DFT results

compound & symmetry & functional & remark & energy difference ΔE with respect to the octahedral 1T phase [meV/atom] \\
\hline
HfSe2 & P63/mmc & DFT-PBEsol & doubtful: it includes the strain energy of another functional's geometry & 171.3 \\